{"compound": "Zn2SnO4 (P4122) with Ge on 6.25% of the Zn sites (1.5×10²¹ cm⁻³)", "system": "periodic array of neutral dopants, site beside 4 O, at the undoped r2SCAN lattice, site symmetry 2, no spin-orbit coupling", "method": "HSE06 on r2SCAN geometries", "remark": "not checked against measurements; another form is close in energy, and other methods may prefer it", "theoretical eigenvalue gap between occupied and empty bands of the doped system on the k-mesh used [eV]": 1.630}
{"compound": "InAs (space group F-43m) doped with N to 1.1×10²¹ cm⁻³ (6.25% substitution of As)", "system": "periodically arranged neutral impurities, cell dimensions from r2SCAN+rVV10 for the undoped crystal, no spin-orbit interaction", "method": "HSE06 on r2SCAN geometries", "remark": "not checked against measurements; the doped cell's gap is inverted; the doped cell is a semimetal", "theoretical eigenvalue gap between occupied and empty bands of the doped system on the k-mesh used [eV]": 0.001}
{"compound": "oxygen-doped germanium (Fd-3m) with a substitutional dopant concentration of 3.4×10²⁰ cm⁻³ (0.781 at.%)", "system": "periodic array of neutral dopants, at the undoped r2SCAN lattice, site symmetry mm2, no spin-orbit coupling, conduction band edge taken at L", "method": "LAK on r2SCAN geometries", "remark": "not checked against measurements; another form is close in energy, and other methods may prefer it; other states lie between the host-like edges; its carriers are neither clearly free nor bound", "theoretical eigenvalue gap between occupied and empty bands of the doped system on the k-mesh used [eV]": 0.043}
{"compound": "Fe-doped 2H-MoSe2 (P63/mmc) with 4.17% of Mo sites substituted (6.7×10²⁰ cm⁻³)", "system": "bulk, neutral dopants in a periodic supercell, pristine r2SCAN+rVV10 lattice constants, C2v site symmetry, SOC neglected", "method": "LAK on r2SCAN+rVV10 geometries", "remark": "not checked against measurements; another form is close in energy, and other methods may prefer it; other states lie between the host-like edges", "theoretical eigenvalue gap between occupied and empty bands of the doped system on the k-mesh used [eV]": 0.382}